First-principles data

According to r2SCAN + SOC, Sc3HfFe8 in R3m has a magnetic anisotropy constant of 0.031 MJ/m³ and a magnetic anisotropy energy of 0.0043 meV per magnetic atom.
According to r2SCAN + SOC, Cr2ZrSe4 in C2/m has a magnetic anisotropy constant of 0.012 MJ/m³ and a magnetic anisotropy energy of 0.0054 meV per magnetic atom.
According to r2SCAN + SOC, CoRh₄ZnGa₂ in P4/mmm, tetragonal has a magnetic anisotropy constant of 0.35 MJ/m³, a magnetic anisotropy energy of 0.23 meV per magnetic atom, a magnetic anisotropy field of 2.4 T, a magnetic hardness parameter of 1.82 and a bound on the energy product of 26 kJ/m³.
At the r2SCAN + SOC level, FeNi₅Zn₄ in P4/mmm, tetragonal shows a magnetic anisotropy constant of -0.21 MJ/m³ and a magnetic anisotropy energy of -0.050 meV per magnetic atom.
At the r2SCAN + SOC level, Ti₆Co₅Ga in Immm, orthorhombic shows a magnetic anisotropy constant of 0.0040 MJ/m³ and a magnetic anisotropy energy of 0.0008 meV per magnetic atom.
According to r2SCAN + SOC, Zr2VFe3 in P63/mmc has a magnetic anisotropy constant of 1.23 MJ/m³, a magnetic anisotropy energy of 0.18 meV per magnetic atom, a magnetic anisotropy field of 6.5 T, a magnetic hardness parameter of 2.60 and a bound on the energy product of 45 kJ/m³.
At the r2SCAN + SOC level, Ti₂Sn in Pnma, orthorhombic shows a magnetic anisotropy constant of 0.024 MJ/m³ and a magnetic anisotropy energy of 0.0042 meV per magnetic atom.
According to r2SCAN + SOC, Co₅SiB₂ in I4/mcm, tetragonal has a magnetic anisotropy constant of -0.41 MJ/m³ and a magnetic anisotropy energy of -0.038 meV per magnetic atom.
According to r2SCAN + SOC, GdSeCl in Pmmn, orthorhombic has a magnetic anisotropy constant of 0.25 MJ/m³ and a magnetic anisotropy energy of 0.14 meV per magnetic atom.
At the r2SCAN + SOC level, MnFe₅Al₆ in Cmmm, orthorhombic shows a magnetic anisotropy constant of 0.045 MJ/m³ and a magnetic anisotropy energy of 0.0073 meV per magnetic atom.
According to r2SCAN + SOC, Ta₂Co₃Zn₂ in R3̄m, rhombohedral has a magnetic anisotropy constant of 1.57 MJ/m³ and a magnetic anisotropy energy of 0.96 meV per magnetic atom.
According to r2SCAN + SOC, Co₂FeAl in P4/mmm, tetragonal has a magnetic anisotropy constant of 0.13 MJ/m³, a magnetic anisotropy energy of 0.013 meV per magnetic atom, a magnetic anisotropy field of 0.25 T, a magnetic hardness parameter of 0.31 and a bound on the energy product of 213 kJ/m³.
According to r2SCAN + SOC, TiCoGe in P-62m has a magnetic anisotropy constant of -0.060 MJ/m³ and a magnetic anisotropy energy of -0.023 meV per magnetic atom.
At the r2SCAN + SOC level, MnFe₆P₄ in P6̄m2, hexagonal shows a magnetic anisotropy constant of 0.84 MJ/m³, a magnetic anisotropy energy of 0.094 meV per magnetic atom, a magnetic anisotropy field of 1.7 T, a magnetic hardness parameter of 0.84 and a bound on the energy product of 294 kJ/m³.
At the r2SCAN + SOC level, LiGdTe₂ in R3̄m, rhombohedral shows a magnetic anisotropy constant of 0.081 MJ/m³ and a magnetic anisotropy energy of 0.059 meV per magnetic atom.
According to r2SCAN + SOC, Mn2Cu2Al3 in Cmmm has a magnetic anisotropy constant of 0.069 MJ/m³ and a magnetic anisotropy energy of 0.021 meV per magnetic atom.
At the r2SCAN + SOC level, Co₂Cu in P3̄m1, trigonal shows a magnetic anisotropy constant of 0.89 MJ/m³, a magnetic anisotropy energy of 0.091 meV per magnetic atom, a magnetic anisotropy field of 1.8 T, a magnetic hardness parameter of 0.83 and a bound on the energy product of 318 kJ/m³.
According to r2SCAN + SOC, WFeSi in Pnma, orthorhombic has a magnetic anisotropy constant of 5.86 MJ/m³ and a magnetic anisotropy energy of 1.4 meV per magnetic atom.
At the r2SCAN + SOC level, HfCo in Immm, orthorhombic shows a magnetic anisotropy constant of 0.26 MJ/m³ and a magnetic anisotropy energy of 0.052 meV per magnetic atom.
At the r2SCAN + SOC level, MnAu₈In₂ in Immm, orthorhombic shows a magnetic anisotropy constant of 0.24 MJ/m³, a magnetic anisotropy energy of 0.31 meV per magnetic atom, a magnetic anisotropy field of 2.4 T, a magnetic hardness parameter of 2.17 and a bound on the energy product of 13 kJ/m³.
According to r2SCAN + SOC, MnSe₂O₅ in Pbcn, orthorhombic has a magnetic anisotropy constant of 0.0053 MJ/m³ and a magnetic anisotropy energy of 0.0038 meV per magnetic atom.
According to r2SCAN + SOC, WMnCo₂ in P4/mmm, tetragonal has a magnetic anisotropy constant of 7.61 MJ/m³, a magnetic anisotropy energy of 0.81 meV per magnetic atom, a magnetic anisotropy field of 12 T, a magnetic hardness parameter of 2.02 and a bound on the energy product of 466 kJ/m³.
At the r2SCAN + SOC level, KMgCrBr₆ in P3̄1c, trigonal shows a magnetic anisotropy constant of 0.0029 MJ/m³ and a magnetic anisotropy energy of 0.0049 meV per magnetic atom.
According to r2SCAN + SOC, Ti₂MnCo₉ in R3m, rhombohedral has a magnetic anisotropy constant of -1.06 MJ/m³ and a magnetic anisotropy energy of -0.093 meV per magnetic atom.
At the r2SCAN + SOC level, Ni₉Pt₂Sb in P4/mmm, tetragonal shows a magnetic anisotropy constant of 0.079 MJ/m³ and a magnetic anisotropy energy of 0.0089 meV per magnetic atom.
According to r2SCAN + SOC, gadolinium orthovanadate (GdVO₄) in I4₁/a, tetragonal has a magnetic anisotropy constant of -0.035 MJ/m³ and a magnetic anisotropy energy of -0.016 meV per magnetic atom.
According to r2SCAN + SOC, Fe3Ge in Pmmn has a magnetic anisotropy constant of 0.39 MJ/m³, a magnetic anisotropy energy of 0.040 meV per magnetic atom, a magnetic anisotropy field of 0.54 T, a magnetic hardness parameter of 0.38 and a bound on the energy product of 559 kJ/m³.
According to r2SCAN + SOC, Co₂Zn₂Ge in P4/mbm, tetragonal has a magnetic anisotropy constant of -0.024 MJ/m³ and a magnetic anisotropy energy of -0.0049 meV per magnetic atom.
At the r2SCAN + SOC level, MnIn2F6 in P-1 shows a magnetic anisotropy constant of 0.016 MJ/m³ and a magnetic anisotropy energy of 0.012 meV per magnetic atom.
According to r2SCAN + SOC, Ba₂CrZrO₆ in I4/mmm, tetragonal has a magnetic anisotropy constant of -0.25 MJ/m³ and a magnetic anisotropy energy of -0.20 meV per magnetic atom.
At the r2SCAN + SOC level, Zr₂Fe₃Co in R3̄m, rhombohedral shows a magnetic anisotropy constant of 0.43 MJ/m³, a magnetic anisotropy energy of 0.060 meV per magnetic atom, a magnetic anisotropy field of 1.2 T, a magnetic hardness parameter of 0.80 and a bound on the energy product of 167 kJ/m³.
According to r2SCAN + SOC, ZrCr₃Ge₂ in P6₃/mmc, hexagonal has a magnetic anisotropy constant of 0.34 MJ/m³, a magnetic anisotropy energy of 0.066 meV per magnetic atom, a magnetic anisotropy field of 3.4 T, a magnetic hardness parameter of 2.63 and a bound on the energy product of 12 kJ/m³.